First-principles data

We ran HLE17 on BaYFe₂O₅ (P4/mmm, #123) and found that its total magnetic moment per atom is 0.98 μ_B/atom. When Mg₂CdHgTe₄ (I4̄, #82) (+1.5% biaxial strain parallel to (001)) is calculated with TASK, the hole conductivity effective mass (directional harmonic mean) is 0.430 m_0. We ran DFT-HSE06 on PuIn₂ (Fd3̄m, #227) and found that its density of states within about 0.2 eV of the Fermi energy is 0.915 states/eV per atom, its spin polarization near the Fermi level is 44.39 % and its largest local spin magnetic moment μ_spin is 5.533 μ_B. We ran evGW0@r2SCAN on C₂₀H₁₀N₂ (P1̄, #2) (pressurized to 6 GPa) and found that its calculated band-gap energy is 1.82 eV. When YCo2NiGa4 (R-3m) (-0.5% uniaxial strain along [0001]) is calculated with DFT-HSE06, the calculated band-gap energy is 0.00 eV. When ScSCl (Pmmn, #59) is calculated with HSE06+D3, the calculated minimum direct band gap is 3.171 eV, the Hill-averaged shear modulus GH is 18.91 GPa, the VRH Young's modulus is 45.94 GPa and the ν_VRH is 0.215. We ran DFT-HSE06 on WNiCoCu (F4̄3m, #216) (remark: doubtful) and found that its total magnetic moment per atom is 0.50 μ_B/atom. We ran DFT-r2SCAN on MgV₅O₁₂ (C2, #5) (+2% axial strain along [100] at fixed cross-section) and found that its total magnetic moment per atom is 0.17 μ_B/atom. When NaLaZr2O6 (P4/mmm) is calculated with SevenNet-l3i5 (machine-learned potential), the atomic volume is 14.4 Å³ per atom. We ran SevenNet-l3i5 (machine-learned potential) on Ti2FeCo (P4/mmm) and found that its lowest ω_opt(Γ) (< 0 if imaginary) is 60.67 cm^-1. We ran DFT-r2SCAN on SrCaNI (P6̄m2, #187) (ordered, space group P3m1, 0% unlike pairs) and found that its formation energy is -1.41 eV atom⁻¹. When MnFe₄Ni₃ (Pmm2, #25) is calculated with MACE-MPA-0 (machine-learned potential), the lowest ω_opt(Γ) (< 0 if imaginary) is 90.76 cm^-1. We ran MACE-MPA-0 (machine-learned potential) on Zr2GeC MAX phase (P63/mmc) and found that its bulk modulus B0 is 152 GPa. We ran HSE12s+SOC on Ti₃Pd₅ (P4/mmm, #123) and found that its calculated band-gap energy is 0.00 eV. When Ni₂AuIn (P4/mmm, #123) (-0.75% biaxial strain parallel to (100)) is calculated with MACE-MPA-0 (machine-learned potential), the atomic volume is 14.8 Å³ per atom. When Cs3NaTe4 (Immm) (+0.8% uniaxial strain along [001]) is calculated with DFT-HSE06, the atomic volume is 50.0 Å³ per atom.